rock-salt magnesium monosulfide in Fm-3m / LDA / me* 0.34 m₀
zinc-blende gallium monoarsenide / PBEsol / a 5.663 Å / density ρ 5.289 g cm⁻³ / mean nearest-neighbour (NN) spacing 2.452 Å / average nearest-neighbor distance around Ga (CN = 4) 2.452 Å [measured: a = 5.653 Å (cubic), density 5.34 g/cm³ (single crystal)]
IrCu in P4/mmm / r2SCAN / phonon-induced electrical resistivity parallel to the basal plane at room temperature 14.69 uOhm cm / ρc (phonon-limited, 300 K) 19.73 uOhm cm / EPC constant λ 0.691 / electron mean free path λ (300 K) 3.322 nm
ordered In0.5Al0.5P in P-4m2 / B3PW91 / calculated minimum direct band gap 2.953 eV [measured: In0.5Al0.5P (alloy, F-43m): smallest direct gap 2.61 eV (film, 6e+17 carriers per cm³, p-type cladding layer in laser structure, photoreflectance)]
CdAg in Pm-3m / PBEsol / density ρ 10.10 g cm⁻³ / mean nearest-neighbour (NN) spacing 2.865 Å / a 3.308 Å / average distance from the Ag site to its 8 nearest neighbors 2.865 Å [measured: a = 3.332 Å (β' (B2), stable below 210 °C)]
AlB2-type magnesium diboride in P6/mmm / revPBE / mean density of states in a window of roughly ±0.4 eV centred on EF 0.233 states/eV per atom
Nb2VCN2 in P-6m2 / r2SCAN / bulk modulus B 310 GPa
MgO in Fm-3m, +1.5% shear strain between [110] and [001] / PBE0@PBE / calculated band gap 7.09 eV [measured: unstrained MgO (rock salt, Fm-3m): band gap 7.7 eV]